Calculated properties

Calculations on the (110) face of tetragonal Co5V4 (I4/mmm) (10.7 Å thick film) with GAM (remark: doubtful: it includes the strain energy of another functional's geometry) yield a surface energy of 3.36 J/m².